Sc4RhPt2Zn [R-3m, No. 166] was studied in r²SCAN, where its N(E_F) with SOC equals 0.45 per eV per atom and its spin-orbit-corrected cohesive energy E_coh equals 5.17 eV/atom.
Within r²SCAN, Yb4Rh7As6 [Im-3m] is found to have a N(E_F) with SOC of 2.17 per eV per atom.
Within r²SCAN, LaFeHf2N4 [Cmcm] is found to have a N(E_F) with SOC of 0.18 per eV per atom and a spin-orbit-corrected cohesive energy E_coh of 6.46 eV/atom.
Within r²SCAN, LaWGe3 [P63/mmc, No. 194] is found to have a N(E_F) with SOC of 0.26 per eV per atom.
HfMo4 [C2/m] was studied in r²SCAN, where its N(E_F) with SOC equals 0.54 per eV per atom.
Within r²SCAN, Y3RhPt2ZnIn2 [Amm2, No. 38] is found to have a N(E_F) with SOC of 0.68 per eV per atom.
YAmO4 [R-3m, No. 166] was studied in r²SCAN, where its N(E_F) with SOC equals 0.31 per eV per atom.
Pd7SnSb2Te2 [I4/mmm, No. 139] was studied in r²SCAN, where its N(E_F) with SOC equals 0.37 per eV per atom.
Within r²SCAN, HfNb3Cr8 [P3m1, No. 156] is found to have a N(E_F) with SOC of 0.59 per eV per atom and a spin-orbit-corrected cohesive energy E_coh of 4.27 eV/atom.
Zr6NbAu [I4/mmm] was studied in r²SCAN, where its N(E_F) with SOC equals 1.10 per eV per atom.
Within r²SCAN, AuInGa [P4/nmm, No. 129] is found to have a N(E_F) with SOC of 0.30 per eV per atom.
Within r²SCAN, LaTiTeO6 [P-31c, No. 163] is found to have a N(E_F) with SOC of 0.18 per eV per atom.